| formula | case | method | remark | core-level Co 2p3/2 binding-energy shift (relative to the substrate's own line) [eV] |
|---|---|---|---|---|
| bare Co(0001) | surface Co atom (bonded to 9 Co, and to O and C of the adsorbate; 0.1 Å above the adsorbate-free surface's top heavy atom; one of 3 alike) beside intact adsorbed W(CO)6, coverage 1.19 per nm² | RPBE ΔSCF on r2SCAN+rVV10 geometries | its lab check passed, but had no case like this; at best metastable, as a reacted form is lower; about the mean of a spin-split line | -0.19 |